Computed values

Compound & System & Method & Remark & Shortest Ba–neighbor distance in the first coordination shell [Å] \\
\hline
tetragonal BaO2 & shear strain of +3% between the [110] and [001] directions & r²SCAN & doubtful & 2.684 \\